Simulation summary

## O vacancy near the Si(001)/SiO2 boundary (model no. 3), 0.9 Å into the Si from interface 1, total charge 0, reaction: Si-Si + H2O → Si-OH + H-Si
hybrid DFT (HSE06) results
remark: one path at one site in one model; the bonds that change differ from those named; not checked against measurements
apparent activation energy relative to the separated neutral site and gas-phase H2O: 0.44 eV
final-state energy, E_FS, with the bare neutral site and H2O in the gas phase as the energy zero: -0.96 eV